Cu at the Ag position (CuAg) in AgCa<sub>2</sub>Ga<sub>3</sub>Ge<sub>4</sub> (P-4m2) (16.7% Cu) was studied in LDA (remark: doubtful: the cells may differ in a second way, such as a distortion that only some of them made, so their differences needn't come from the stated change), where its N(E) within ~0.4 eV of E<sub>F</sub> equals 0.281 states/eV per atom.
Within PBEsol, As<sub>2</sub>Ga<sub>4</sub>PSb (P-4m2) is found to have an average electron effective mass of 0.03 m₀.
Within r2SCAN, Hf2Nb2CN2 (Imm2) is found to have a N(E) within ~0.2 eV of E<sub>F</sub> of 0.343 states/eV per atom.
Fe2SiGe7As3P5 (P1) was studied in r2SCAN, where its average distance from Ge to its 4 nearest neighbors equals 2.394 Å.